Computed values

Q: What does PBEsol give for As1 Ga1 In1 P1 (space group P3m1, #156)?
A: The lattice parameter a is 4.068 Å, the c-axis lattice parameter is 6.705 Å, the mass per unit volume is 5.019 g/cc, the mean NN distance is 2.431 Å, the shortest P nearest-neighbour distance is 2.362 Å and the maximum first-shell bond length around phosphorus is 2.517 Å.

Task: estimate the r2SCAN result for Ge1 N4 Sn2 (space group P2_1/m, #11) (uniaxially strained by +3% along [001], zero transverse strain).
Answer: mean NN distance 1.937 Å, shortest N nearest-neighbour distance 1.846 Å and maximum first-shell bond length around nitrogen 2.082 Å

Q: What does r2SCAN give for Au1 Br2 Cu1 (space group R-3m, #166)?
A: The mean atomic volume is 21.4 Å3/atom.

Task: estimate the PET-MAD-S 1.6+D3(BJ) (machine-learned potential) result for As1 Bi1 Se2 Te1 (space group R3m, #160).
Answer: enthalpy of formation -0.17 eV/atom